At the PBEsol level, Li$_{2}$SnO$_{3}$ (lithium tin oxide) [Cmmm, orthorhombic] shows a cell volume per atom of 10.4 Å^3/atom.

At the HSE06+D3 level, 3R-MoSe$_{2}$ shows a cell volume per atom of 20.1 Å^3/atom.

At the WC level, TaTi$_{2}$SiC$_{4}$ [P3m1, trigonal] shows a cell volume per atom of 12.6 Å^3/atom.

According to r²SCAN, VRu2 [Immm] has a cell volume per atom of 13.5 Å^3/atom.